DFT results

| compound | case | method | remark | kinetic energy left in the outward centre-of-mass motion of AlCl2 once free of the surface, estimated for a recoil of 8.192 eV [eV] |
|---|---|---|---|---|
| initially bare Al(110), then modified (added Cl: 6.7 per nm²) | recoil ejection of Al from the surface, kick along the outward normal to the Al atom, which has 7 Al-Al and 2 Al-Cl bonds to the surface and lies 2.08 Å below the highest atom, 0.90 nm² cell at 0 K | r²SCAN molecular dynamics | not checked against measurements | 0.06 |